Calculated properties

We ran PBE on an atomically thin sheet of Hf4SeS3Te4 (+1% biaxial strain in its plane) (remark: doubtful) and found that its electronic DOS in a window of about ±0.2 eV centered on the Fermi energy is 0.154 states/eV per atom. We ran r2SCAN on RuCoNiSi6 [P3m1] (-1% uniaxial strain along [1-100]) and found that its electronic DOS in a window of about ±0.2 eV centered on the Fermi energy is 0.309 states/eV per atom. We ran rSCAN on BaPb [Cmcm] (+0.8% biaxial strain in the (001) plane) and found that its electronic DOS in a window of about ±0.2 eV centered on the Fermi energy is 0.366 states/eV per atom. We ran PBE+rVV10L on NbC (niobium(IV) carbide) [P-6m2] and found that its electronic DOS in a window of about ±0.2 eV centered on the Fermi energy is 0.830 states/eV per atom and its average electron speed at the Fermi level is 3.607 10⁵ m/s. We ran PBEsol on Ba2FeNbO6 (BFN) [P4/mmm] (+3% biaxial strain in the (001) plane) (remark: not the ground state) and found that its electronic DOS in a window of about ±0.2 eV centered on the Fermi energy is 0.276 states/eV per atom, its degree of spin polarisation around EF is -30.78 %, its max. atomic spin moment ms is 3.400 μB, its elastic strain energy is 19.19 meV atom⁻¹ and its average in-plane stress (tensile positive) is 7.829 GPa. When WRh [Pm-3m] is calculated with LDA, the electronic DOS in a window of about ±0.2 eV centered on the Fermi energy is 1.728 states/eV per atom and the average electron speed at the Fermi level is 3.936 10⁵ m/s. We ran r2SCAN on Ti [Im-3m] and found that its electronic DOS in a window of about ±0.2 eV centered on the Fermi energy is 2.213 states/eV per atom and its average electron speed at the Fermi level is 3.016 10⁵ m/s. As measured, Mn2P (hexagonal, P-62m) has an ordered moment of 0.02 μB (for Mn, 4.2 K, Mn I site). We ran PBEsol on Mn2P (dimanganese phosphide) [P-62m] (spins ferromagnetic) and found that its electronic DOS in a window of about ±0.2 eV centered on the Fermi energy is 0.905 states/eV per atom, its degree of spin polarisation around EF is 52.35 % and its max. atomic spin moment ms is 2.636 μB.